| crystal | symmetry | functional | remark | result |
|---|---|---|---|---|
| Ru<sub>3</sub>W | P6<sub>3</sub>/mmc, No. 194 | r²SCAN | - | resistivity times mean free path along worst axis 9.66 ×10⁻¹⁶ Ω m² |
| Ho<sub>2</sub>(C<sub>2</sub>O<sub>4</sub>)(HPO<sub>3</sub>)<sub>2</sub>·4H<sub>2</sub>O | P-1, No. 2 | r²SCAN | 4f levels left out | gap slope with pressure 11.0 meV/GPa; theoretical gap slope with log volume -0.49 eV; theoretical least direct gap slope with log volume 0.14 eV; hydrostatic bulk modulus 44.2 GPa |
| HfCeCa<sub>2</sub>As<sub>4</sub> | P2/m, No. 10 | r2SCAN+SOC | - | valence split off energy 0.11 eV; valence spin splitting 0.00 meV; valence spin splitting coefficient α 0.00 eV Å; conduction spin splitting 0.00 meV; conduction spin splitting coefficient α 0.00 eV Å |
| LiSbS<sub>2</sub> | R-3, No. 148 | r2SCAN+SOC | - | r2SCAN gap with the coupling 1.55 eV |
| MgSiO3 | Pbcn | r2SCAN+SOC | - | valence spin splitting 0.00 meV; valence spin splitting coefficient α 0.00 eV Å; conduction spin splitting 0.00 meV; conduction spin splitting coefficient α 0.00 eV Å |
| ZnCoCl4 | C2221 | r2SCAN+U+rVV10 | - | volume 24.4 Å³/atom |
| Ru<sub>2</sub>Y<sub>2</sub>Si | C2/c, No. 15 | r²SCAN | - | states at the Fermi level 0.43 per eV per atom |
| Cr<sub>3</sub>VHf<sub>2</sub> | R-3m, No. 166 | r²SCAN | - | spin polarisation at Fermi level -1 % |